Calculated properties

Within r2SCAN + transition-state theory with r2SCAN vibrations, Rh2Si [Pnma] (stoichiometric crystal) (remark: this method missed its lab check on diffusion in compounds; a lower path may exist) is found to have an Arrhenius activation energy of the c-axis mass-transport diffusion coefficient of complete formula units (not a tracer coefficient) at 300 °C of 4.05 eV, a base-10 logarithm of the formula-unit diffusion coefficient for net, non-tracer transport parallel to c, in cm²/s, at 100 °C of -54.5, a base-10 logarithm of the formula-unit diffusion coefficient for net, non-tracer transport parallel to c, in cm²/s, at 300 °C of -35.4, a base-10 logarithm of the formula-unit diffusion coefficient for net, non-tracer transport parallel to c, in cm²/s, at 400 °C of -30.1, a pre-exponential term of the formula-unit diffusion coefficient for net transport in the c direction (not a tracer diffusivity) of 2 cm²/s and a diffusional activation volume, net transport of stoichiometric formula units rather than tracer, c direction of 1.29 atomic volumes.
polar orthorhombic (space group No. 29) ZrO₂ co-substituted with Gd (3.12% of cation sites) and Sc (3.12% of cation sites) plus compensating O-site vacancies (1.56% of O sites) (no applied stress, one quasirandom Zr₃₀GdScO₆₃ supercell, lowest-energy route found for polarity inversion of 32 f.u., path unconstrained) was studied in PBEsol (remark: not checked against measurements), where its barrier height for polarization switching equals 27.1 meV per formula unit.
Within r2SCAN ΔSCF on r2SCAN+rVV10 geometries, a surface Ti atom (bonded to 8 Si, and to I and Hf of the adsorbate; level with the adsorbate-free surface's top heavy atom; one of 2 alike) beside intact adsorbed HfI4 on bare C54-TiSi2(001) (coverage 0.64 per nm²) (remark: its lab check passed, but had no case like this; the thin slab distorts; the surface is metastable, as it has a lower form; its calibration, in a metal, may not carry over) is found to have an EB(Ti 2p3/2) (EF = 0, calibrated to one experimental line) of 453.90 eV.
Li₃Al₂ [R3̄m, rhombohedral] (r2SCAN-relaxed structure) was studied in PBEsol, where its Fermi velocity averaged over the Fermi surface equals 9.38 ×10⁵ m/s.
Within PBEsol (partly with r2SCAN force constants) + T-matrix and Boltzmann transport, a tantalum atom occupying a silicon lattice site in zinc-blende GeSi (ordered structure, charge state +1, off-center Ta resembling an interstitial–vacancy pair, free-carrier scattering neglected, defect concentration 1 × 10²⁰ cm⁻³) (remark: the same calculation in r2SCAN missed its lab check on dopants that give free carriers; from a small supercell, whose images affect the defect strongly; the real, disordered material conducts heat much less well; the force constants are rough) is found to have a lattice thermal conductivity reduction at room temperature of 78 % and an additional thermal resistivity at room temperature of 32 m K/kW.
Lu-doped wurtzite AlN with Lu on 33.3% of cation sites ((0001) film, -1% biaxial strain, one Al₃₂Lu₁₆N₄₈ SQS) was studied in PBEsol (remark: not checked against measurements), where its longitudinal bulk acoustic wave velocity along the c axis, open circuit equals 6.50 km/s.
Within RPBE ΔSCF on r2SCAN+rVV10 geometries, an S atom (bonded to H and C, and to 2 Mo of the surface) of intact adsorbed PhSH on clean Mo(110) surface (surface coverage 0.89 nm⁻²) (remark: not checked against measurements; at best metastable, as a reacted form is lower) is found to have a core-level S 2p3/2 binding-energy shift (relative to S bonded to H and C in gaseous PhSH, after adding the adsorbate-free surface's work function) of -0.82 eV.
Trimethylamine adsorbed on amorphous Al2O3 with 7.2 OH per nm² (1.11 nm² cell) was studied in r2SCAN+rVV10 (remark: not checked against measurements; one patch of a glass that a learned potential made; the slab has a lower form), where its molecular adsorption energy (negative if bound) equals -1.41 eV.